PBEsol on HSE06 geometries predicts that the Sc-F pair (Sc_Si–F_i) in 4H-SiC [P63mc] (4H polytype, charge -1, spin 1/2, on the quasi-cubic site of Si, about C1 symmetry, nucleus: Si with 1 F at 1.88 Å and 4 C at 1.89 to 1.97 Å, 1.92 Å from the atom with the most spin) (remark: this charge is never the stable one) has a net spin on the atom (in its Voronoi cell) of 0.005 electrons.
r2SCAN on HSE06 geometries predicts that the Cl-Nb pair (Cl_O–Nb_Zr) in m-ZrO2 (charge +1, spin 1/2, on the O site with 3 Zr at a mean 2.09 Å, about C1 symmetry, nucleus: Cl with 1 Nb at 2.37 Å, 2 Zr at 2.45 to 2.62 Å and 3 O at 2.63 to 2.70 Å, part of the defect, 2.37 Å from the atom with the most spin) has a net spin on the atom (in its Voronoi cell) of 0.025 electrons.
r2SCAN on HSE06 geometries predicts that the Mg-vacancy pair (Mg_Hf–v_O) in HfO2 [Pca21] (charge -1, spin 1/2, on the O site with 3 Hf at a mean 2.10 Å, about C1 symmetry, nucleus: O with 2 Hf at 2.00 to 2.08 Å and 1 Mg at 2.12 Å, 3.18 Å from the atom with the most spin) (remark: the electron may be partly the host's own) has a net spin on the atom (in its Voronoi cell) of 0.041 electrons.
r2SCAN on HSE06 geometries gives the Au-Se pair (Au_Si–Se_Si) in Si-I (charge +2, spin 1/2, about Cs symmetry, nucleus: Si with 3 Si at 2.32 to 2.35 Å and 1 Au at 2.41 Å, with the most spin) a net spin on the atom (in its Voronoi cell) of 0.216 electrons.
r2SCAN on HSE06 geometries predicts that Si on P's site in zinc-blende GaP [F-43m] (charge 0, spin 1/2, about Cs symmetry, nucleus: Ga with 1 Si at 2.36 Å and 3 P at 2.36 to 2.38 Å, 2.36 Å from the atom with the most spin) (remark: probably depends on the cell's size; sensitive to the k-mesh) has a net spin on the atom (in its Voronoi cell) of 0.000 electrons.
PBEsol on HSE06 geometries gives Te on As's site next to a vacancy of Ga in zinc-blende GaAs [F-43m] (charge 0, spin 1, about C3v symmetry, nucleus: As with 3 Ga at 2.44 to 2.46 Å, with the most spin, mean of 3 alike) (remark: the ground state is unsure; probably depends on the cell's size) a net spin on the atom (in its Voronoi cell) of 0.247 electrons.
r2SCAN on HSE06 geometries predicts that the Si-O pair (Si_Hf–O_i) in ordered Hf0.5Zr0.5O2 [Pc] (polar orthorhombic phase, Hf and Zr in alternate (001) planes, charge -1, spin 1/2, about C1 symmetry, nucleus: Zr with 8 O at 2.10 to 2.39 Å, 2.14 Å from the atom with the most spin) (remark: this charge is never the stable one) has a net spin on the atom (in its Voronoi cell) of -0.013 electrons.
DD-PBE0 on HSE06 geometries gives Y on Hf's site next to a vacancy of O in HfSiO4 [I41/amd] (charge 0, spin 1/2, about Cs symmetry, nucleus: Hf with 7 O at 2.06 to 2.24 Å, 3.14 Å from the atom with the most spin) (remark: this charge is never the stable one) a net spin on the atom (in its Voronoi cell) of 0.039 electrons.
HSE06 predicts that S on N's site next to Ti on Al's site in wurtzite AlN [P63mc] (charge 0, spin 1, about C3v symmetry, nucleus: Ti with 4 N at 2.04 to 2.42 Å and 1 S at 2.35 Å, part of the defect and with the most spin) has a net spin on the atom (in its Voronoi cell) of 1.484 electrons, a net s spin on the atom (in its PAW sphere) of 0.011 electrons, a net p spin on the atom (in its PAW sphere) of 0.011 electrons and a net d spin on the atom (in its PAW sphere) of 1.347 electrons.
r2SCAN on HSE06 geometries gives the Nb-Zn pair (Nb_Sn–Zn_Sn) in rutile SnO2 (charge +1, spin 1, about C1 symmetry, nucleus: Nb with 6 O at 1.83 to 2.10 Å, part of the defect, 4.89 Å from the atom with the most spin) a net spin on the atom (in its Voronoi cell) of -0.003 electrons.